θ-alumina, H–vacancy complex (Hᵢ–V_{Al}), lowest-energy structure taken separately for each charge by HSE06 (remark: not checked against measurements) -> relaxation volume (charge -1, Fermi level at the valence band top) -2.6 Å³, relaxation volume (charge -1, Fermi level at the conduction band bottom) -9.9 Å³
4H-silicon carbide, vacancy–B complex (V_{C}–B_{Si}), lowest-energy structure taken separately for each charge by DD-r2SCAN (remark: not checked against measurements) -> relaxation volume (charge +1, Fermi level at the valence band top) -6.4 Å³, relaxation volume (charge +1, Fermi level at the conduction band bottom) -5.9 Å³, slope of the formation energy with tensile biaxial strain in the (001) plane (charge +1, Fermi level at the valence band top) 282 meV/%, slope of the formation energy with tensile strain under uniaxial stress along [100] (charge +1, Fermi level at the valence band top) 112 meV/%
MnP-type nickel monosilicide [Pnma, no. 62], vacancy–Pd complex (V_{Ni}–Pd_{Ni}), most stable configuration on the diffusion path by r2SCAN (remark: a rival form or path lies close; not checked against measurements) -> relaxation volume 1.5 Å³
monoclinic HfO2 [P21/c], F on O's site next to a vacancy of O, in its lowest form at each charge by HSE06 (remark: not checked against measurements) -> relaxation volume (charge +1, Fermi level at the valence band top) -0.9 Å³, relaxation volume (charge +1, Fermi level at the conduction band bottom) -0.8 Å³, slope of the formation energy with tensile biaxial strain in the (001) plane (charge +1, Fermi level at the valence band top) 26 meV/%, slope of the formation energy with tensile strain under uniaxial stress along [100] (charge +1, Fermi level at the valence band top) 29 meV/%
boron nitride (BN) [F4̄3m, no. 216], substitutional vanadium impurity at the B site, lowest-energy structure taken separately for each charge by HSE06 (remark: not checked against measurements) -> relaxation volume (charge +1, Fermi level at the valence band top) 10.2 Å³, relaxation volume (charge +1, Fermi level at the conduction band bottom) 10.7 Å³, slope of the formation energy with tensile biaxial strain in the (001) plane (charge +1, Fermi level at the valence band top, minimum over orientations) -420 meV/%, slope of the formation energy with tensile biaxial strain in the (001) plane (charge +1, Fermi level at the valence band top, maximum over orientations) -359 meV/%, slope of the formation energy with tensile strain under uniaxial stress along [110] (charge +1, Fermi level at the valence band top, minimum over orientations) -212 meV/%, slope of the formation energy with tensile strain under uniaxial stress along [110] (charge +1, Fermi level at the valence band top, maximum over orientations) -181 meV/%
indium phosphide (InP), substitutional Cu impurity at the In site (Cu_{In}), lowest-energy structure taken separately for each charge by r2SCAN -> relaxation volume (charge 0) -18.5 Å³, slope of the formation energy with tensile biaxial strain in the (001) plane (charge 0) 72 meV/%, slope of the formation energy with tensile strain under uniaxial stress along [110] (charge 0, minimum over orientations) 30 meV/%, slope of the formation energy with tensile strain under uniaxial stress along [110] (charge 0, maximum over orientations) 41 meV/%
InGaZnO4 [P2/m], Se on O's site, with its cations ordered, in its lowest form at each charge by r2SCAN (remark: not checked against measurements) -> relaxation volume (charge +2, Fermi level at the valence band top) 21.9 Å³, relaxation volume (charge +2, Fermi level at the conduction band bottom) 28.2 Å³, slope of the formation energy with tensile biaxial strain in the (001) plane (charge +2, Fermi level at the valence band top) -12 meV/%, slope of the formation energy with tensile strain under uniaxial stress along [100] (charge +2, Fermi level at the valence band top) -20 meV/%
magnesium oxide (MgO), oxygen divacancy (V_{O}–V_{O}), lowest-energy structure taken separately for each charge by DD-r2SCAN (remark: the pair may not be bound; a doubtful electronic state; not checked against measurements) -> relaxation volume (charge +2, Fermi level at the valence band top) 6.5 Å³, relaxation volume (charge +2, Fermi level at the conduction band bottom) 27.2 Å³, slope of the formation energy with tensile biaxial strain in the (001) plane (charge +2, Fermi level at the valence band top, minimum over orientations) -103 meV/%, slope of the formation energy with tensile biaxial strain in the (001) plane (charge +2, Fermi level at the valence band top, maximum over orientations) -103 meV/%, slope of the formation energy with tensile strain under uniaxial stress along [110] (charge +2, Fermi level at the valence band top, minimum over orientations) -55 meV/%, slope of the formation energy with tensile strain under uniaxial stress along [110] (charge +2, Fermi level at the valence band top, maximum over orientations) -42 meV/%
zirconium trialuminide (Al₃Zr) [I4/mmm, no. 139], substitutional Mg impurity at the Zr site (Mg_{Zr}), Strukturbericht D0_23 by r2SCAN -> relaxation volume (200-site supercell) 0.8 Å³, distance from the defect atom to the nearest Al atom 2.83 Å, displacement of the Mg defect atom from the center of its site 0.15 Å, Bader charge of the Mg defect atom 1.59 e
cubic yttrium oxide [Ia3̄, no. 206], substitutional Ge impurity at the Y site (Ge_{Y}), lowest-energy structure taken separately for each charge by DD-r2SCAN (remark: not checked against measurements) -> relaxation volume (charge +1, Fermi level at the valence band top) -10.6 Å³, relaxation volume (charge +1, Fermi level at the conduction band bottom) -5.9 Å³, slope of the formation energy with tensile biaxial strain in the (001) plane (charge +1, Fermi level at the valence band top, minimum over orientations) 67 meV/%, slope of the formation energy with tensile biaxial strain in the (001) plane (charge +1, Fermi level at the valence band top, maximum over orientations) 124 meV/%, slope of the formation energy with tensile strain under uniaxial stress along [110] (charge +1, Fermi level at the valence band top, minimum over orientations) -5 meV/%, slope of the formation energy with tensile strain under uniaxial stress along [110] (charge +1, Fermi level at the valence band top, maximum over orientations) 59 meV/%
hcp cobalt [P6₃/mmc, no. 194], Zn-vacancy complex (V_{Co}–Zn_{Co}), most stable configuration on the diffusion path by RPBE (remark: a rival form or path lies close; this method missed its lab check) -> relaxation volume -0.6 Å³
nickel disilicide (NiSi₂) [Fm3̄m, no. 225], substitutional Pt impurity at the Ni site (Pt_{Ni}) by PBEsol (remark: not checked against measurements) -> relaxation volume 9.0 Å³, slope of the formation energy with tensile biaxial strain in the (001) plane -52 meV/%, slope of the formation energy with tensile strain under uniaxial stress along [100] -15 meV/%
Ag [Fm-3m], S on Ag's site by RPBE (remark: the same calculation in PBEsol missed its lab check) -> relaxation volume 0.5 Å³, slope of the formation energy with tensile biaxial strain in the (111) plane -3 meV/%, slope of the formation energy with tensile strain under uniaxial stress along [100] 0 meV/%
C54 TiSi2 [Fddd], Al on Ti's site by PBEsol (remark: not checked against measurements) -> relaxation volume 1.5 Å³, slope of the formation energy with tensile biaxial strain in the (001) plane 7 meV/%, slope of the formation energy with tensile strain under uniaxial stress along [100] 20 meV/%
aluminum nitride (AlN), O–Ga complex (O_{N}–Ga_{Al}), lowest-energy structure taken separately for each charge by HSE06 (remark: not checked against measurements) -> relaxation volume (charge -1, Fermi level at the valence band top) 6.6 Å³, relaxation volume (charge -1, Fermi level at the conduction band bottom) -0.4 Å³, slope of the formation energy with tensile biaxial strain in the (001) plane (charge -1, Fermi level at the valence band top) -205 meV/%, slope of the formation energy with tensile strain under uniaxial stress along [100] (charge -1, Fermi level at the valence band top, minimum over orientations) -90 meV/%, slope of the formation energy with tensile strain under uniaxial stress along [100] (charge -1, Fermi level at the valence band top, maximum over orientations) -39 meV/%
α-titanium, substitutional Sb dopant (Sb_{Ti}) by PBEsol (remark: this method missed its lab check) -> relaxation volume 2.9 Å³, slope of the formation energy with tensile biaxial strain in the (001) plane 0 meV/%, slope of the formation energy with tensile strain under uniaxial stress along [100] 0 meV/%